Computed values

ZnGeTeO6 (P312) / DFT (PBEsol) / directional harmonic mean hole mass ⟨1/mh*⟩⁻¹: 3.114 mₑ / G_VRH: 60.57 GPa / Young's modulus (Voigt–Reuss–Hill average): 159.5 GPa / elastic stiffness coefficient c11: 308.9 GPa / elastic stiffness coefficient c12: 147.7 GPa
K2TlIn3Br6 (C2) / DFT (PBEsol) (remark: doubtful) / directional harmonic mean hole mass ⟨1/mh*⟩⁻¹: 0.604 mₑ
RbKAu2C4 (P-4m2) / optB88-vdW (remark: doubtful) / directional harmonic mean hole mass ⟨1/mh*⟩⁻¹: 0.736 mₑ
PbAlBHfSe6 (R3) / DFT-LDA / directional harmonic mean hole mass ⟨1/mh*⟩⁻¹: 0.791 mₑ
CdHgZn2Te4 (Cm) / DFT (PBEsol) / directional harmonic mean hole mass ⟨1/mh*⟩⁻¹: 0.135 mₑ / G_VRH: 17.56 GPa / Young's modulus (Voigt–Reuss–Hill average): 46.61 GPa / νH: 0.327 / polycrystalline longitudinal elastic wave velocity vl: 3.271 km s⁻¹ / transverse wave speed cT in a polycrystalline solid: 1.658 km s⁻¹
HgP2 (Pna2_1) / DFT (PBEsol) / directional harmonic mean hole mass ⟨1/mh*⟩⁻¹: 0.422 mₑ / G_VRH: 32.50 GPa / Young's modulus (Voigt–Reuss–Hill average): 83.73 GPa / νH: 0.288 / polycrystalline longitudinal elastic wave velocity vl: 4.116 km s⁻¹
Cd4MgS5 (R3m) / TASK / directional harmonic mean hole mass ⟨1/mh*⟩⁻¹: 0.570 mₑ
PtP2 (C2/c) / MGGAC / directional harmonic mean hole mass ⟨1/mh*⟩⁻¹: 0.592 mₑ
BaCaC4N4S4 (C2) / AK13 (remark: doubtful) / directional harmonic mean hole mass ⟨1/mh*⟩⁻¹: 3.598 mₑ
LiScI4 (P2/m) / TASK (remark: doubtful) / directional harmonic mean hole mass ⟨1/mh*⟩⁻¹: 0.937 mₑ
Na2BeGeSe4 (I-4) / HLE17 / directional harmonic mean hole mass ⟨1/mh*⟩⁻¹: 0.683 mₑ
MgH2CdO2Cl2 (P3m1) / r2SCAN+D4 / directional harmonic mean hole mass ⟨1/mh*⟩⁻¹: 1.235 mₑ
Ag3ZrF7 (Cm) / r2SCAN+D3(BJ)+SOC (remark: doubtful) / directional harmonic mean hole mass ⟨1/mh*⟩⁻¹: 6.437 mₑ
Li2TlAsO4 (I-42m) / DFT-LDA / directional harmonic mean hole mass ⟨1/mh*⟩⁻¹: 1.111 mₑ
BaBiPO6 (P312) / MS-PBEl (remark: doubtful) / directional harmonic mean hole mass ⟨1/mh*⟩⁻¹: 5.466 mₑ
BeHgGe2P4 (I-4) / r2SCAN meta-GGA / directional harmonic mean hole mass ⟨1/mh*⟩⁻¹: 0.214 mₑ
KNaCu2Se2 (P-3m1) / DFT-LDA / directional harmonic mean hole mass ⟨1/mh*⟩⁻¹: 0.163 mₑ / G_VRH: 26.55 GPa / Young's modulus (Voigt–Reuss–Hill average): 66.96 GPa / elastic stiffness coefficient c11: 130.7 GPa / elastic stiffness coefficient c12: 54.97 GPa
Rb2AsCl5 (I4mm) / PBEsol+D3(BJ) (remark: doubtful) / directional harmonic mean hole mass ⟨1/mh*⟩⁻¹: 2.284 mₑ
Cd2Be4SOTe4 (C2) / r2SCAN meta-GGA (remark: doubtful) / directional harmonic mean hole mass ⟨1/mh*⟩⁻¹: 0.353 mₑ
Ag2SiTeO6 (R3) / DFT (PBEsol) / directional harmonic mean hole mass ⟨1/mh*⟩⁻¹: 1.595 mₑ / elastic stiffness coefficient c11: 238.4 GPa / elastic stiffness coefficient c12: 111.0 GPa / elastic stiffness coefficient c13: 68.63 GPa / elastic stiffness coefficient c33: 156.9 GPa
Ba2HFCl2 (P-4m2) / TPSS (remark: doubtful) / directional harmonic mean hole mass ⟨1/mh*⟩⁻¹: 4.048 mₑ
BeCuP (F-43m) / AM05 / directional harmonic mean hole mass ⟨1/mh*⟩⁻¹: 0.255 mₑ
Al3P2As (Pmm2) / HLE17 / directional harmonic mean hole mass ⟨1/mh*⟩⁻¹: 0.504 mₑ
K2TaBiO6 (Fm-3m) / DFT-LDA (remark: doubtful) / directional harmonic mean hole mass ⟨1/mh*⟩⁻¹: 1.428 mₑ
VZnBr4 (C2/m) / HSE06+D3(BJ) (remark: not the ground state) / directional harmonic mean hole mass ⟨1/mh*⟩⁻¹: 2.052 mₑ / G_VRH: 15.20 GPa / Young's modulus (Voigt–Reuss–Hill average): 38.59 GPa / max. atomic spin moment ms: 2.693 μ_B / νH: 0.269
MgCd3Te2S2 (Fmm2) / OFR2 / directional harmonic mean hole mass ⟨1/mh*⟩⁻¹: 0.325 mₑ / enthalpy of mixing ΔH_mix from the I-42m end members MgCd3Te4 and MgCd3S4: 36.56 meV atom⁻¹
Ag2SnTeO6 (R3) / r2SCAN+D3(BJ)-ATM (remark: doubtful) / directional harmonic mean hole mass ⟨1/mh*⟩⁻¹: 2.107 mₑ
ScSnSbTe4 (R3m) / optB86b-vdW / directional harmonic mean hole mass ⟨1/mh*⟩⁻¹: 0.933 mₑ
RbIn2BiI6 (R3) / r2SCAN meta-GGA / directional harmonic mean hole mass ⟨1/mh*⟩⁻¹: 0.786 mₑ
Be2CdZnSe4 (P3m1) / DFT (PBEsol) / directional harmonic mean hole mass ⟨1/mh*⟩⁻¹: 0.398 mₑ / G_VRH: 28.87 GPa / Young's modulus (Voigt–Reuss–Hill average): 75.40 GPa / elastic stiffness coefficient c11: 99.24 GPa / elastic stiffness coefficient c12: 42.94 GPa
GdY3O4F4 (Cm) / HSE06 hybrid DFT (remark: doubtful) / directional harmonic mean hole mass ⟨1/mh*⟩⁻¹: 2.652 mₑ
Na2YAgI5Br (P1) / DFT (PBEsol) (remark: doubtful) / directional harmonic mean hole mass ⟨1/mh*⟩⁻¹: 0.759 mₑ